{"compound": "CCCCC* → CCCC* + C* on Ru(10-15)", "method": "r2SCAN+rVV10//rev-vdW-DF2", "remark": "the same calculation in rev-vdW-DF2 missed its lab check", "barrier height from the adsorbed reactant to the transition state [eV]": 1.09}
{"compound": "amorphous In-Zn oxide (In:Zn = 2:1)", "system": "In atom (neighbours O at 2.11, 2.14 and 2.19 Å; H at 1.91 Å; nearest metal Zn at 3.06 Å; 1.91 Å from the defect) with the most spin in its sphere at an O vacancy holding one H (charge 0; as H on metal; the missing O was bonded to 3 In; nearest metals In at 2.0 Å, In at 2.0 Å, In at 2.7 Å, In at 3.4 Å and In at 3.5 Å)", "method": "r2SCAN", "remark": "a learned potential made the glass; it may ionize in a larger cell; this form is never the stable one in HSE06", "s-like net spin within the atom's PAW radius [electrons]": 0.080, "on-site p spin magnetisation within the PAW radius [electrons]": 0.087, "l = 2 spin population in the atom's PAW augmentation sphere [electrons]": 0.002}
{"compound": "gaseous C2F⁺", "system": "triplet, cation of: fluoroethynyl radical", "method": "ωB97X-D3(BJ)", "least positive carbon partial atomic charge (Hirshfeld) [e]": 0.32, "most positive Hirshfeld charge on a single C atom [e]": 0.45, "F partial atomic charge (Hirshfeld) [e]": 0.23, "minimum C atomic spin population (Hirshfeld)": 0.87, "highest C Hirshfeld spin population": 0.90, "unpaired spin population on fluorine from Hirshfeld analysis": 0.23}
{"compound": "clean Cu(111)", "system": "reaction Hf(NMe2)4 → C8H23HfN4* + H* (by C-H scission; Hf(NMe2)4 = tetrakis(dimethylamido)hafnium) at a full inhibitor layer of 2,2,6,6-tetramethyl-3,5-heptanedione (enol) (bound by Hthd → C11H19O2* + ½ H2; 1.3 per nm²), 1.48 nm² cell", "method": "r2SCAN+rVV10", "remark": "not checked against measurements; the inhibitors move aside, over an unknown barrier", "apparent activation energy relative to the separated reactants [eV]": 0.05, "energy barrier with respect to the adsorbed state [eV]": 1.07, "energy change of reaction from isolated reactants to adsorbed products [eV]": -0.36}
{"compound": "Sb-doped InGaZnO4 (R3m, 6.25% of Zn sites, 7.7×10²⁰ cm⁻³)", "system": "crystal with Ga and Zn in separate layers, periodic array of neutral dopants, at the undoped r2SCAN lattice, site symmetry m, no spin-orbit coupling", "method": "r2SCAN", "remark": "not checked against measurements", "Fermi level relative to the conduction band minimum in the rigid-band model of the undoped host with the same number of electrons [eV]": 1.000, "rigid-band DOS at EF of the host at the same n-type carrier concentration [per eV per cm³]": 1.5e+21}
{"compound": "cation–anion codoped Pca2₁ ZrO2 (Sc on 12.5% of cation sites, F on 6.25% of anion sites)", "system": "stress-free, one quasi-random Zr28Sc4O60F4 cell, uniform polarization reversal with the polar and spacer layers swapping roles", "method": "HSE06 on r2SCAN+rVV10 geometries", "calculated VBM–CBM gap (at the transition state) [eV]": 5.66}
{"compound": "amorphous HfO2 surface with an OH density of 6.7 nm⁻²", "system": "reaction [C6H6N]* + Hf(MeCp)2Me2 → Me* + [C6H6N]Hf(MeCp)2Me (Hf(MeCp)2Me2 = dimethylbis(methylcyclopentadienyl)hafnium) at a full inhibitor layer of aniline (bound by aniline + OH* → C6H6N* + H2O; 4.2 per nm²), 1.19 nm² cell", "method": "r2SCAN+rVV10", "remark": "not checked against measurements; one patch of a glass that a learned potential made", "energy change of reaction from isolated reactants to adsorbed products [eV]": -0.72, "reaction energy between isolated reactants and isolated products [eV]": 0.43}
{"compound": "loss of one Cl atom from adsorbed BCl2 to the Mo(110) surface, leaving BCl* and Cl*, at a boron precoverage of 23.2 atoms per nm²", "system": "1.12 nm² cell", "method": "harmonic transition-state theory on RPBE//rev-vdW-DF2", "log₁₀ of the forward rate constant kf (s⁻¹) at 200 °C": 9.4, "log₁₀ of the forward rate constant kf (s⁻¹) at 300 °C": 9.9, "log₁₀ of the forward rate constant kf (s⁻¹) at 400 °C": 10.3, "log10 of the backward rate constant in site⁻¹ s⁻¹ at 300 °C and unit coverages": 2.8}
{"compound": "reaction Co(CH3)Cl* + H* → CoCl* + CH4* on the Co(0001) surface", "method": "harmonic transition-state theory on rev-vdW-DF2", "remark": "this method missed its lab check on barriers; the saddle is only one stage's, and another may be higher; DFT didn't follow the whole path", "log10 of the forward rate constant in s⁻¹ at 200 °C, per site at unit coverages": 5.3, "log10 of the forward rate constant in s⁻¹ at 300 °C, per site at unit coverages": 6.9, "log10 of the forward rate constant in s⁻¹ at 400 °C, per site at unit coverages": 8.0, "log10 of the backward rate constant in site⁻¹ s⁻¹ at 300 °C and unit coverages": 6.4}
{"compound": "the reaction acac* → CH3C(O)CHC(CH2)O* + H* on Ni/Si-terminated NiSi(010) (axes b < a < c)", "system": "acac: acetylacetonate", "method": "rev-vdW-DF2", "remark": "this method missed its lab check", "barrier height from the adsorbed reactant to the transition state [eV]": 1.08}
{"compound": "a-InGaZnO (In:Ga:Zn = 4:2:3)", "system": "O atom (bonded to 1 In, 1 Ga and 1 Zn at 1.84 to 2.16 Å), defect-free, quenched sample 3", "method": "r2SCAN with semicore states", "remark": "such values missed their lab check; a learned potential made the glass", "¹⁷O C_Q [MHz]": 5.09}
{"compound": "wurtzite AlN(0001) thin-film capacitor with its top and bottom Al(111) electrodes shorted together", "system": "10 cation planes thick, fcc Al strained to fit the film, abrupt single-domain model", "method": "LDA on r2SCAN+rVV10 geometries", "remark": "the same calculation in HSE06 missed its lab check; an electrode reconstructed", "electron Schottky barrier height with polarization pointing away from the interface [eV]": 1.90, "EC − EF at the interface that the polarisation points towards [eV]": 1.95, "φBp at the interface where P points from the electrode into the film [eV]": 2.42, "hole Schottky barrier height with polarization pointing toward the interface [eV]": 2.37}
{"compound": "a-InGaZnO (In:Ga:Zn = 1:2:1)", "system": "O atom (bonded to 2 In and 2 Ga; 3.87 Å from the defect) at interstitial H (charge +1; as a hydroxyl; nearest metals Ga at 2.5 Å, Ga at 2.5 Å, In at 2.6 Å, Ga at 2.9 Å and Ga at 3.3 Å)", "method": "LAK on r2SCAN geometries", "remark": "such values missed their lab check; a learned potential made the glass", "¹⁷O C_Q [MHz]": 2.92}
{"compound": "amorphous Al2O3 with 7.2 OH per nm²", "system": "reaction O-H* + MoO2Cl2 → O-MoO2Cl* + HCl at a full inhibitor layer of (diethylamino)trimethylsilane (bound by SiMe3(NEt2) + H* → SiC3H9* + C4H11N; 2.7 per nm²), less one molecule per cell,, 1.11 nm² cell", "method": "r2SCAN+rVV10", "remark": "one patch of a glass that a learned potential made; the slab has a lower form", "qB(reacting O, TS) from Bader charge analysis [e]": -1.33, "qB(reacting H, TS) from Bader charge analysis [e]": 0.49, "qB(reacting Mo, TS) from Bader charge analysis [e]": 2.56, "qB(reacting Cl, TS) from Bader charge analysis [e]": -0.53}
{"compound": "β2 phase of the otherwise clean GaAs(001)-(2×4) surface", "system": "reaction AsH3(g) + CH3* → AsH2* + CH4(g) (exchange with a surface group; the molecule's H atom bonds to the surface group's C atom, and the rest of the molecule stays on the surface) at a surface Ga atom at the trench's edge, a neighbouring As bears H, 2.55 nm² cell", "method": "HSE06-D3(BJ)//r2SCAN+rVV10", "remark": "not checked against measurements", "reactant adsorption energy (negative if bound) [eV]": -0.84, "energy of the separated products relative to the separated reactants [eV]": -0.36, "energy of the adsorbed products relative to the separated reactants, before desorption [eV]": -0.67, "energy required to desorb the gaseous product [eV]": 0.31}
{"compound": "β-Si3N4(0001) with 6.0 NH2 and 6.0 NH per nm²", "system": "band of the N-H stretch of weakly hydrogen-bonded NH bonded to Hf and Si (one mode per cell) at the reacting site after the step N-H* + Hf(NMe2)4 → N-Hf(NMe2)3* + HNMe2, 1.5 nm² cell", "method": "rev-vdW-DF2", "remark": "such values missed their lab check in r2SCAN+rVV10; the product may have lower forms", "harmonic normal-mode frequency [cm-1]": 3415}
{"compound": "surface reaction CH3C(C)CH_ads → CH3CC_ads + CH_ads on TaSi2(10-12), Si termination", "method": "harmonic transition-state theory on rev-vdW-DF2", "remark": "this method missed its lab check on barriers", "log₁₀ of the forward rate constant kf (s⁻¹) at 200 °C": -3.6, "log₁₀ of the forward rate constant kf (s⁻¹) at 300 °C": -0.7, "log₁₀ of the forward rate constant kf (s⁻¹) at 400 °C": 1.3, "log10 of the backward rate constant in site⁻¹ s⁻¹ at 300 °C and unit coverages": 2.2}
{"compound": "H in place of one Al atom 4.0 Å below the Al-terminated Al3Ta(110) surface", "system": "H sits at the side of the vacancy, whose formation is included", "method": "r2SCAN+rVV10 on rescaled rev-vdW-DF2 geometries", "remark": "the same calculation in rev-vdW-DF2 missed its lab check on pure metals", "substitution energy (H taken from gaseous ½ H2, Al returned to solid Al) [eV]": 1.96}
{"compound": "a-InGaZnO (In:Ga:Zn = 4:1:1)", "system": "O atom (bonded to 2 In and 2 Zn; 2.97 Å from the defect) at an O vacancy holding one H (charge +1; as H on metal; the missing O was bonded to 3 In and 1 Zn; nearest metals In at 2.0 Å, In at 2.2 Å, Zn at 2.3 Å, In at 2.4 Å and Zn at 3.2 Å)", "method": "r2SCAN", "remark": "such values missed their lab check; a learned potential made the glass", "¹⁷O C_Q [MHz]": 1.94, "quadrupolar asymmetry parameter ηQ": 0.84}
{"compound": "alpha-quartz SiO2", "system": "C–As defect pair (CO–AsSi), charge 0, C1 symmetry, local vibrational mode: the highest of 2, mainly a stretch of O-C", "method": "RPBE at r2SCAN's lattice", "remark": "its lab check passed, but had no case like this", "mode frequency (harmonic) [cm-1]": 1279}
{"compound": "amorphous In-Ga-Zn oxide (In:Ga:Zn = 3:1:2)", "system": "O atom (bonded to 3 In and 1 Zn; 3.07 Å from the defect) (the highest in coupling of 3 such) at interstitial H (charge -1; as a hydroxyl; nearest metals Zn at 2.3 Å, Zn at 2.5 Å, In at 2.6 Å, In at 2.6 Å and In at 2.9 Å)", "method": "r2SCAN", "remark": "such values missed their lab check; a learned potential made the glass; it may ionize in a larger cell; metals trap two of the electrons, and in HSE06 such forms are almost never as stable as charge +1", "¹⁷O C_Q [MHz]": 4.21, "quadrupolar asymmetry parameter ηQ": 0.61}
{"compound": "ZnGaInO4", "space_group": "P2/m, monoclinic", "system": "O–Sn defect pair (O_i–Sn_Ga), Ga and Zn ordered in rows, charge 0, spin 1/2, about C1 symmetry, nucleus: Sn with 6 O at 2.00 to 2.21 Å, part of the defect, 3.9 Å from the atom with the most spin", "method": "r2SCAN on HSE06 geometries", "remark": "this charge is never the stable one", "local spin population from Voronoi analysis [electrons]": 0.001}
{"compound": "Al", "space_group": "Fm-3m, cubic", "system": "decohesion at a (111) layer of cobalt atoms substituting for aluminum, 3.63 Co per nm² or 1 per 4 primitive cells of the plane, neutral cell, cut between atomic planes 2.30 Å apart, with Co in the crystal before cleaving", "method": "r2SCAN", "Bader charge on Co [e]": -1.22, "closest Co-Al contact [angstrom]": 2.675, "magnetic moment on the Co atom [μ_B]": 0.56, "sheet-normal dilatation [angstrom]": -0.26}
{"compound": "Ga dangling bond (backed by three N) with added H near the interface of SiO2 on GaN(1-100)", "system": "0.6 Å into the GaN from interface 1", "method": "HSE06", "remark": "one site in one model", "net spin magnetic moment in charge state 0 [μ_B]": 0.00}
{"compound": "4H-SiC", "space_group": "P63mc, hexagonal", "system": "Cr interstitial (Cr_i)", "method": "HSE06", "remark": "a lower state may be missing; less sure for a partly filled d or f shell; the host's gap may be too narrow; this method missed its lab check", "(3+/2+) level relative to the valence band maximum [eV]": 0.47, "(3+/2+) level's depth below the conduction band minimum [eV]": 2.67, "(2+/+) level relative to the valence band maximum [eV]": 1.15, "(2+/+) level's depth below the conduction band minimum [eV]": 1.99, "(+/0) level relative to the valence band maximum [eV]": 2.45, "donor ionization energy (+/0) [eV]": 0.69}
{"compound": "a-InGaZnO (In:Ga:Zn = 1:3:2)", "system": "Zn atom (neighbours O at 1.91, 2.00 and 2.04 Å; nearest metal In at 3.05 Å; 1.99 Å from the defect) at an O vacancy (charge +1; the missing O was bonded to 1 In and 2 Zn; nearest metals In at 2.0 Å, Zn at 2.0 Å, Zn at 2.5 Å, In at 3.4 Å and In at 3.4 Å)", "method": "HSE06 on r2SCAN geometries", "remark": "not checked against measurements; a learned potential made the glass; the isotropic part lacks core polarization; this form is never the stable one in HSE06", "contact hyperfine coupling to the Zn-67 nucleus [MHz]": 136, "⁶⁷Zn hyperfine coupling Axx (smallest-magnitude principal value) [MHz]": 130, "principal ⁶⁷Zn hyperfine coupling constant of intermediate magnitude [MHz]": 131, "principal ⁶⁷Zn HFCC (largest in magnitude) [MHz]": 148}
{"compound": "the gas-phase reaction YCl3(AsH3) → YCl3 + AsH3", "method": "ωB97M(2)//PBE0-D3(BJ)", "remark": "not checked against measurements", "bond dissociation enthalpy, ΔH_298 [kJ mol⁻¹]": 73.2}
{"compound": "cation–anion codoped Pca2₁ HfO2 (Gd on 3.12% of cation sites, F on 1.56% of anion sites)", "system": "stress-free, one quasi-random Hf31GdO63F cell, lowest unconstrained path found for polarization reversal in 32 formula units", "method": "r2SCAN", "remark": "not checked against measurements", "barrier height for polarization switching [meV per formula unit]": 62.5}
{"compound": "Si(110) whose top-layer Si atoms each carry one H", "system": "etch step I(g) → I (on its neighbour Si), with the surface's Si-Si parted (the first reaction of I• near the Si-Si chain bond of (*Si)(*SiH)2SiI), 1.25 nm² cell", "method": "rev-vdW-DF2//r2SCAN+rVV10", "remark": "not checked against measurements; without the halogen atom's spin-orbit coupling", "reactant adsorption energy before reaction (negative means binding) [eV]": -0.57, "ΔE from the separated reactants to the product [eV]": -0.46}
{"compound": "a free-standing (100) film of 8 cation layers cut from tetragonal (P42/nmc) Hf0.5Zr0.5O2", "system": "indexed on a 3.6 × 3.6 × 5.2 Å cell, Hf and Zr in alternate planes, with 1 H2O taken up on each face per 37 Å² cell", "method": "PBEsol on r2SCAN+rVV10 geometries", "remark": "not checked against measurements; it may have no barrier to the lower form; sensitive to the arrangement of H; only metastable", "magnitude of the vacuum-level offset between the two faces [eV]": 0.98}
{"compound": "Cd(OH)⁺ + OH + 2e⁻ channel in electron ionization of gas-phase Cd(OH)2", "method": "PBE0-D3(BJ)//ωB97X-D3(BJ)", "remark": "not checked against measurements", "reaction threshold energy from thermochemistry at 0 K [eV]": 11.72}
{"compound": "InSb", "space_group": "F-43m, cubic", "system": "(111) intrinsic stacking fault, under 3% tensile strain along the plane's normal, counting the work against that constant stress", "method": "PBEsol on r2SCAN geometries", "electron potential energy discontinuity at the fault, positive if higher on the cation-face side [eV]": -0.008}